{"formula": "Y2CuP2O", "sg": "C2/m", "case": "at 600 K", "xc": "r²SCAN", "phonon thermal conductivity (κph) [W m-1 K-1]": 1.6, "lattice thermal conductivity without isotope scattering [W m-1 K-1]": 1.6, "lattice contribution to the thermal conductivity with 100 nm grains [W m-1 K-1]": 1.3, "thermal diffusivity due to phonons [mm²/s]": 0.70, "isochoric volumetric heat capacity [MJ/(m³ K)]": 2.30, "heat-capacity-weighted anharmonic linewidth (% of frequency)": 5.3}
{"formula": "Ba3SrS4", "sg": "Cmmm", "case": "temp. 600 K", "xc": "r2SCAN+rVV10", "lattice contribution to the thermal conductivity parallel to a [W m-1 K-1]": 2.6, "lattice thermal conductivity κl in the b direction [W m-1 K-1]": 2.3, "κL,c [W m-1 K-1]": 2.8}
{"formula": "Mo2SeS3", "sg": "P3m1", "case": "temp. 600 K", "xc": "r2SCAN+rVV10", "phonon thermal conductivity (κph) [W m-1 K-1]": 27, "lattice thermal conductivity without isotope scattering [W m-1 K-1]": 29, "lattice contribution to the thermal conductivity with 100 nm grains [W m-1 K-1]": 15, "thermal diffusivity due to phonons [mm²/s]": 13, "isochoric volumetric heat capacity [MJ/(m³ K)]": 2.13, "heat-capacity-weighted anharmonic linewidth (% of frequency)": 0.51}
{"formula": "α-cobalt metavanadate", "sg": "C2/m", "case": "temp. 600 K", "xc": "r2SCAN+U", "phonon thermal conductivity (κph) [W m-1 K-1]": 2.8, "lattice thermal conductivity without isotope scattering [W m-1 K-1]": 2.8, "lattice contribution to the thermal conductivity with 100 nm grains [W m-1 K-1]": 2.6, "thermal diffusivity due to phonons [mm²/s]": 0.84, "isochoric volumetric heat capacity [MJ/(m³ K)]": 3.36, "heat-capacity-weighted anharmonic linewidth (% of frequency)": 7.4}
{"formula": "CaNi(CO3)2", "sg": "R-3", "case": "temp. 600 K", "xc": "r2SCAN+U", "lattice contribution to the thermal conductivity parallel to a [W m-1 K-1]": 3.7, "lattice thermal conductivity κl in the b direction [W m-1 K-1]": 3.7, "κL,c [W m-1 K-1]": 3.0}
{"formula": "KGd2CuS4", "sg": "Cmcm", "case": "at 300 K", "xc": "r²SCAN", "phonon thermal conductivity (κph) [W m-1 K-1]": 3.0, "lattice thermal conductivity without isotope scattering [W m-1 K-1]": 3.0, "lattice contribution to the thermal conductivity with 100 nm grains [W m-1 K-1]": 2.0, "thermal diffusivity due to phonons [mm²/s]": 1.8, "isochoric volumetric heat capacity [MJ/(m³ K)]": 1.66, "heat-capacity-weighted anharmonic linewidth (% of frequency)": 2.1}
{"formula": "AgCrZrS4", "sg": "Imma", "case": "temp. 300 K", "xc": "r²SCAN", "lattice contribution to the thermal conductivity parallel to a [W m-1 K-1]": 2.5, "lattice thermal conductivity κl in the b direction [W m-1 K-1]": 2.6, "κL,c [W m-1 K-1]": 1.6}
{"formula": "MgMn2(PO4)2", "sg": "P-1", "case": "at 300 K", "xc": "r2SCAN+U", "lattice contribution to the thermal conductivity parallel to a [W m-1 K-1]": 4.5, "lattice thermal conductivity κl in the b direction [W m-1 K-1]": 4.6, "κL,c [W m-1 K-1]": 3.7}
{"formula": "MnTiGeO6", "sg": "P42nm", "case": "temp. 300 K", "xc": "r2SCAN+U", "phonon thermal conductivity (κph) [W m-1 K-1]": 18, "lattice thermal conductivity without isotope scattering [W m-1 K-1]": 19, "lattice contribution to the thermal conductivity with 100 nm grains [W m-1 K-1]": 11, "thermal diffusivity due to phonons [mm²/s]": 6.0, "isochoric volumetric heat capacity [MJ/(m³ K)]": 3.02, "heat-capacity-weighted anharmonic linewidth (% of frequency)": 1.4}
{"formula": "GaCrF6", "sg": "R-3", "case": "temp. 300 K", "xc": "r2SCAN+U", "phonon thermal conductivity (κph) [W m-1 K-1]": 13, "lattice thermal conductivity without isotope scattering [W m-1 K-1]": 13, "lattice contribution to the thermal conductivity with 100 nm grains [W m-1 K-1]": 9.2, "thermal diffusivity due to phonons [mm²/s]": 4.7, "isochoric volumetric heat capacity [MJ/(m³ K)]": 2.86, "heat-capacity-weighted anharmonic linewidth (% of frequency)": 1.6}
{"formula": "CsErCdTe3", "sg": "Cmcm", "case": "temp. 300 K", "xc": "r2SCAN+rVV10", "phonon thermal conductivity (κph) [W m-1 K-1]": 1.1, "lattice thermal conductivity without isotope scattering [W m-1 K-1]": 1.1, "lattice contribution to the thermal conductivity with 100 nm grains [W m-1 K-1]": 0.88, "thermal diffusivity due to phonons [mm²/s]": 0.98, "isochoric volumetric heat capacity [MJ/(m³ K)]": 1.12, "heat-capacity-weighted anharmonic linewidth (% of frequency)": 2.1}
{"formula": "epsilon-iron oxyhydroxide", "case": "temp. 600 K", "xc": "r2SCAN+U", "phonon thermal conductivity (κph) [W m-1 K-1]": 6.2, "lattice thermal conductivity without isotope scattering [W m-1 K-1]": 6.2, "lattice contribution to the thermal conductivity with 100 nm grains [W m-1 K-1]": 4.9, "thermal diffusivity due to phonons [mm²/s]": 1.5, "isochoric volumetric heat capacity [MJ/(m³ K)]": 3.98, "heat-capacity-weighted anharmonic linewidth (% of frequency)": 4.3}
{"formula": "MoRu3", "sg": "P-6m2", "case": "temp. 600 K", "xc": "r²SCAN", "remark": "metallic, and in good metals electrons carry most of the heat; by r2SCAN, their part is 41 W/(m K) at 300 K; the lattice part leaves out scattering by electrons, so may be too high", "phonon thermal conductivity (κph) [W m-1 K-1]": 11, "lattice thermal conductivity without isotope scattering [W m-1 K-1]": 13, "lattice contribution to the thermal conductivity with 100 nm grains [W m-1 K-1]": 9.5, "thermal diffusivity due to phonons [mm²/s]": 3.9, "isochoric volumetric heat capacity [MJ/(m³ K)]": 2.91, "heat-capacity-weighted anharmonic linewidth (% of frequency)": 0.78}
{"formula": "MoO2Te", "sg": "P-1", "case": "at 600 K", "xc": "r2SCAN+U", "remark": "metallic, and in good metals electrons carry most of the heat; the lattice part leaves out scattering by electrons, so may be too high", "lattice contribution to the thermal conductivity parallel to a [W m-1 K-1]": 3.5, "lattice thermal conductivity κl in the b direction [W m-1 K-1]": 3.6, "κL,c [W m-1 K-1]": 2.9}
{"formula": "BiMnO(AsO4)", "sg": "P-1", "case": "temp. 600 K", "xc": "r2SCAN+U", "lattice contribution to the thermal conductivity parallel to a [W m-1 K-1]": 1.7, "lattice thermal conductivity κl in the b direction [W m-1 K-1]": 1.7, "κL,c [W m-1 K-1]": 1.5}
{"formula": "Na3BeAlSi2O8", "sg": "P21212", "case": "temp. 600 K", "xc": "r²SCAN", "lattice contribution to the thermal conductivity parallel to a [W m-1 K-1]": 2.8, "lattice thermal conductivity κl in the b direction [W m-1 K-1]": 2.6, "κL,c [W m-1 K-1]": 2.2}
{"formula": "RhSbSe4", "sg": "C2/m", "case": "temp. 600 K", "xc": "r2SCAN+rVV10", "lattice contribution to the thermal conductivity parallel to a [W m-1 K-1]": 1.2, "lattice thermal conductivity κl in the b direction [W m-1 K-1]": 12, "κL,c [W m-1 K-1]": 10}
{"formula": "KPr(SO4)2", "sg": "P-1", "case": "temp. 300 K", "xc": "r²SCAN", "lattice contribution to the thermal conductivity parallel to a [W m-1 K-1]": 1.2, "lattice thermal conductivity κl in the b direction [W m-1 K-1]": 1.4, "κL,c [W m-1 K-1]": 0.98}
{"formula": "α-strontium metatantalate", "case": "temp. 300 K", "xc": "r²SCAN", "lattice contribution to the thermal conductivity parallel to a [W m-1 K-1]": 3.7, "lattice thermal conductivity κl in the b direction [W m-1 K-1]": 8.0, "κL,c [W m-1 K-1]": 3.6}
{"formula": "CaAsP", "sg": "Pm", "case": "at 600 K", "xc": "r²SCAN", "lattice contribution to the thermal conductivity parallel to a [W m-1 K-1]": 1.4, "lattice thermal conductivity κl in the b direction [W m-1 K-1]": 3.6, "κL,c [W m-1 K-1]": 1.3}
{"formula": "SrCaIn4O8", "sg": "R3m", "case": "temp. 600 K", "xc": "r²SCAN", "phonon thermal conductivity (κph) [W m-1 K-1]": 2.9, "lattice thermal conductivity without isotope scattering [W m-1 K-1]": 2.9, "lattice contribution to the thermal conductivity with 100 nm grains [W m-1 K-1]": 2.2, "thermal diffusivity due to phonons [mm²/s]": 1.1, "isochoric volumetric heat capacity [MJ/(m³ K)]": 2.67, "heat-capacity-weighted anharmonic linewidth (% of frequency)": 4.5}
{"formula": "CdSiAsP", "sg": "Cc", "case": "temp. 600 K", "xc": "r²SCAN", "lattice contribution to the thermal conductivity parallel to a [W m-1 K-1]": 4.7, "lattice thermal conductivity κl in the b direction [W m-1 K-1]": 3.8, "κL,c [W m-1 K-1]": 4.6}
{"formula": "Sr3SnSe4", "sg": "Pmm2", "case": "temp. 300 K", "xc": "r2SCAN+rVV10", "lattice contribution to the thermal conductivity parallel to a [W m-1 K-1]": 4.0, "lattice thermal conductivity κl in the b direction [W m-1 K-1]": 2.0, "κL,c [W m-1 K-1]": 3.5}
{"formula": "Ru2O5", "sg": "C2/m", "case": "temp. 300 K", "xc": "r²SCAN", "lattice contribution to the thermal conductivity parallel to a [W m-1 K-1]": 27, "lattice thermal conductivity κl in the b direction [W m-1 K-1]": 37, "κL,c [W m-1 K-1]": 36}